DFT results

crystal; symmetry; case; method; substitution energy [eV]
ScCu4In; F-43m; Ni substituting for Cu, 1 in 16; GGA-PBEsol; 0.0
BaCuSn; P4/nmm, no. 129; substitutional Sr impurity at the Ba site, 1 in 8; r²SCAN; 0.0